{"formula": "trirutile-type nickel tantalate(001) surface", "case": "d_slab = 18.0 Å", "xc": "PBEsol+DMFT", "highest long-lived on-site d-electron moment in the paramagnetic (PM) phase [μB]": 1.936, "instantaneous d-shell moment (maximum over sites) [μB]": 1.959}